Calculated properties

Calculations on trigonal Nb2Se3Te in No. 164 (P-3m1 ordered phase, 5% dissimilar pairs) with PBE+D3(BJ) yield an E_rel (reference: P3m1 ordering, 20% unlike pairs) of 7.883 meV per atom.